crystal, case, functional, shortest bond from adsorbate Cl to surface Hf [Å], "shortest hydrogen bond (O-H···Cl, from the surface's H to the acceptor) [Å]", largest change in Cl-Cl bond length on adsorption [Å]
"Cl2-adsorbed hydroxylated m-HfO2 (-111) surface, 2.3 bridging and 2.3 terminal OH groups/nm²", "coverage 0.76 per nm², intact", r2SCAN+rVV10, 3.08, 2.43, 0.099